Computed values

BaSnO₃ crystallized in a perovskite lattice, (110) film at +2% biaxial strain, space group Ibam / DFT-PBEsol (remark: not checked against measurements; its symmetry isn't settled) / theoretical band gap: 0.8 eV
aluminium nitride, Cd_Al, each chemical potential set to the energy per atom of the pure element / r2SCAN with HSE06 band edges (remark: not converged with the cell's size; not checked against measurements) / formation energy with Fermi level in mid gap: 4.92 eV / most stable charge with Fermi level in mid gap: -1 e
Si(001) 2×1 surface without co-adsorbates, reaction SiCl2* → SiCl* + Cl* (decomposition of an adsorbed fragment; the group's Cl moves to a surface Si atom that is bonded to its site) bridging neighbouring atoms of two dimers in one row (Si and Si), cell cross-section 2.36 nm² parallel to the surface / r2SCAN+rVV10 (remark: a state with two lone dangling bonds may have a lower, spin-polarized form) / length of the new Cl-Si bond in the product: 2.08 Å
reaction between the adsorbates Ti(N(CH₃)₂)2Cl₂ and AlH₂ that leaves Ti(N(CH₃)₂)2Cl and AlH₂Cl bound to the aluminum-terminated (110) face of gamma-TiAl / harmonic transition-state theory on RPBE//rev-vdW-DF2 (remark: a bond is so stretched that an adsorbate may be little more than its pieces) / log10 of the backward rate constant in s⁻¹ (300 °C, per site at unit coverages): 2.9
amorphous Si3N4 with 4.3 NH2 and 4.3 NH per nm², reaction [C2F3O2]* + Hf(NMe2)4 → NMe2* + [C2F3O2]Hf(NMe2)3 (Hf(NMe2)4 = tetrakis(dimethylamido)hafnium) at a full inhibitor layer of CF3COOH (bound by CF3COOH + NH2* → C2O2F3* + NH3; 3.4 per nm²), 1.16 nm² cell, gas at 10 Pa / transition-state theory on ωB97M-V//r2SCAN+rVV10 (remark: not checked against measurements; an unconfirmed saddle; its edge-sharing tetrahedra may be unusually reactive; one patch of a glass that a learned potential made; the slab has a lower form; with estimated vibrations) / log10 of the net rate per site in s⁻¹, ignoring competing reactions (150 °C): -28.2 / log10 of the net rate per site in s⁻¹, ignoring competing reactions (250 °C): -23.9 / log10 of the net rate per site in s⁻¹, ignoring competing reactions (350 °C): -21.0
amorphous mixed oxide of indium, gallium and zinc in the atomic proportions 5:1:3, In atom (bonded to 5 O; 2.68 Å from the defect) at interstitial H (charge +1; as a hydroxyl; nearest metals Zn at 2.2 Å, Ga at 2.5 Å, In at 2.7 Å, In at 2.7 Å and In at 2.7 Å) / LAK on r2SCAN geometries (remark: such values missed their lab check, which had only other elements; a learned potential made the glass; the structure isn't a minimum in HSE06) / quadrupole coupling C_Q of ¹¹⁵In: 104 MHz
Ti(cyclo[CCHCHCHCH])Cl3 adsorbed on Si-terminated C49-TiSi2(021) (axes a < c < b) / rev-vdW-DF2 / shortest bond from adsorbate C to surface Si: 1.90 Å / longest Ti-C bond length within the adsorbate: 2.38 Å / longest C-C bond length within the adsorbate: 1.45 Å / longest Ti-Cl bond length within the adsorbate: 2.24 Å
rock-salt MgO with 1 Be for Mg in 16 formula units, (111) film clamped to the lattice of VN, space group Cm / r2SCAN+rVV10 (remark: not checked against measurements) / share of O in the valence band edge: 0.98 / share of O in the conduction band edge: 0.50 / share of Mg in the conduction band edge: 0.42 / share of Be in the conduction band edge: 0.07